Simulation summary

Task: estimate the r2SCAN+SOC result for BaRh₂Zn (R3̄m).
Answer: electronic density of states near the Fermi level (within about 0.2 eV) 0.600 states/eV per atom and avg. Fermi velocity v_F 2.437 10⁵ m/s

Task: estimate the DFT-PBEsol result for a (112̄0) slab of La₃P₂S (P3̄m1) (8.4 Å film).
Answer: electronic density of states near the Fermi level (within about 0.2 eV) 0.437 states/eV per atom

Task: estimate the DFT-r2SCAN result for a (112̄0) slab of WTi₂VC₄ (R3m) (7.5 Å film).
Answer: electronic density of states near the Fermi level (within about 0.2 eV) 0.372 states/eV per atom

Q: What does DFT-HSE06 give for a (1 1 1) slab of L12 CoPt₃ (6.6 Å film)?
A: The electronic density of states near the Fermi level (within about 0.2 eV) is 0.565 states/eV per atom, the spin polarization near E_F is -24.12 % and the maximum site-projected spin moment is 2.599 μB.

Q: What does HISS give for the (0001) surface of Mg4In3 (P63/m) (10.6 Å film) (remark: doubtful)?
A: The electronic density of states near the Fermi level (within about 0.2 eV) is 0.251 states/eV per atom.

Q: What does DFT-PBEsol give for Ba2CaTaO6 (C2/m)?
A: The electronic density of states near the Fermi level (within about 0.2 eV) is 0.972 states/eV per atom, the G_H is 40.83 GPa, the aggregate Young's modulus Y (VRH) is 109.2 GPa, the Hill-averaged Poisson ratio is 0.338, the longitudinal wave velocity of the polycrystalline aggregate is 5.051 km/s and the v_t (polycrystal) is 2.500 km/s.

Q: What does DFT-PBEsol give for the (001) surface of HfZr2Cr2N5 (C2/m) (9.8 Å film)?
A: The electronic density of states near the Fermi level (within about 0.2 eV) is 0.451 states/eV per atom and the spin polarization near E_F is 14.64 %.

Q: What does DFT-PBEsol give for a (101̄0) slab of Ti₂Ge (P6̄2m) (17.9 Å film)?
A: The electronic density of states near the Fermi level (within about 0.2 eV) is 0.882 states/eV per atom.

Q: What does DFT-r2SCAN give for the (11-20) surface of Ni2Cu2Al3 (R3m) (4.0 Å film)?
A: The electronic density of states near the Fermi level (within about 0.2 eV) is 0.833 states/eV per atom.

Task: estimate the DFT-r2SCAN result for a (112̄0) slab of PtPdNi₂ (R3m) (8.0 Å film) (remark: doubtful).
Answer: electronic density of states near the Fermi level (within about 0.2 eV) 0.792 states/eV per atom

Task: estimate the DFT (LDA) result for a (0 0 1) slab of LaNiGe₂ (Cmcm) (4.2 Å film).
Answer: electronic density of states near the Fermi level (within about 0.2 eV) 0.899 states/eV per atom

Task: estimate the DFT-PBEsol result for the (100) surface of VCrFe (P4/nmm) (7.1 Å film) (remark: doubtful).
Answer: electronic density of states near the Fermi level (within about 0.2 eV) 0.992 states/eV per atom, spin polarization near E_F -15.20 % and maximum site-projected spin moment 2.501 μB

Task: estimate the rev-vdW-DF2 result for a (1 0 0) slab of Ru₂CoNiAl₄ (I4/mmm) (10.4 Å film).
Answer: electronic density of states near the Fermi level (within about 0.2 eV) 0.640 states/eV per atom

Task: estimate the DFT-PBEsol result for a (0 1 0) slab of Ta₁₁W (Cmmm) (13.9 Å film).
Answer: electronic density of states near the Fermi level (within about 0.2 eV) 1.262 states/eV per atom

Q: What does DFT (LDA) give for the (110) surface of Sc2FeAg (P4/mmm) (4.4 Å film) (remark: doubtful)?
A: The electronic density of states near the Fermi level (within about 0.2 eV) is 1.511 states/eV per atom.

Q: What does DFT-r2SCAN give for a (112̄0) slab of Rh₂Co₃ (R3̄m) (10.3 Å film)?
A: The electronic density of states near the Fermi level (within about 0.2 eV) is 0.992 states/eV per atom, the spin polarization near E_F is -51.76 % and the maximum site-projected spin moment is 2.213 μB.

Q: What does TM give for the (001) surface of AgAl8 (I4/mmm) (8.0 Å film)?
A: The electronic density of states near the Fermi level (within about 0.2 eV) is 0.466 states/eV per atom.

Q: What does DFT-PBEsol give for a (1 1 0) slab of FePt₄Pd (P4/mmm) (5.8 Å film)?
A: The electronic density of states near the Fermi level (within about 0.2 eV) is 1.375 states/eV per atom, the spin polarization near E_F is -6.48 % and the maximum site-projected spin moment is 3.213 μB.

Q: What does DFT (LDA) give for a (1 0 0) slab of YZn₂Ga₂ (I4/mmm) (6.1 Å film) (remark: doubtful)?
A: The electronic density of states near the Fermi level (within about 0.2 eV) is 0.553 states/eV per atom.

Q: What does mBEEF give for the (010) surface of TiCoNi4Al4 (Cm) (6.1 Å film)?
A: The electronic density of states near the Fermi level (within about 0.2 eV) is 0.661 states/eV per atom.

Task: estimate the r2SCAN+SOC result for Mg₄Sc₃Ag (P4/mmm).
Answer: electronic density of states near the Fermi level (within about 0.2 eV) 0.853 states/eV per atom

Task: estimate the DFT-PBEsol result for HfAu₂Zn (Fm3̄m).
Answer: electronic density of states near the Fermi level (within about 0.2 eV) 0.408 states/eV per atom and avg. Fermi velocity v_F 7.267 10⁵ m/s

Task: estimate the DFT-HSE06 result for a (1 1 0) slab of ordered Hf₀.₅Zr₂.₅Ru₂ (P4/mmm) (6.9 Å film).
Answer: electronic density of states near the Fermi level (within about 0.2 eV) 0.645 states/eV per atom

Q: What does DFT-PBEsol give for CoAu2CuSn4 (P3m1)?
A: The electronic density of states near the Fermi level (within about 0.2 eV) is 0.436 states/eV per atom, the G_H is 36.15 GPa, the aggregate Young's modulus Y (VRH) is 97.21 GPa, the elastic modulus C11 is 137.1 GPa, the elastic modulus C12 is 90.96 GPa and the elastic modulus C13 is 80.00 GPa.